Computed values

The (011) surface of α-PbO2-type zinc fluoride (top layer F, then Zn, from the bulk band edges) was studied in HSE06 hybrid DFT, where its ionization potential equals 9.87 eV.